Computed values

DFT-HSE06 run on HfO2 (space group Pca21), Si on Hf's site next to Ta on Hf's site, charge -2, spin 1/2, about C1 symmetry, nucleus: Ta with 7 O at 1.99 to 2.34 Å, part of the defect and with the most spin (remark: transition-metal guests' couplings missed their lab check; much of the isotropic part may be the PAW potential's error; the PAW potential made test molecules' isotropic parts too large; the electron may be partly the host's own; the orbital term is left out, and may be large; the isotropic part lacks core polarization; in a test radical the isotropic part was over 25% off the all-electron value) finished: principal ¹⁸¹Ta hyperfine value (smallest in size) = -384 MHz, principal ¹⁸¹Ta hyperfine value (middle in size) = -431 MHz, principal ¹⁸¹Ta hyperfine value (largest in size) = -634 MHz